Calculated properties

Crystal & Space group & Method & Birefringence at 589 nm (if below the direct band gap) & sub-direct-gap refractive index n(589 nm) \\
\hline
CuNbO3 & C2/m & r2SCAN with independent particles and HSE06's gap, at 589 nm & 0.287 & 2.63 \\
Na5AsSe4Br2 & Amm2 & r2SCAN with independent particles and HSE06's gap, at 589 nm & 0.091 & 2.10 \\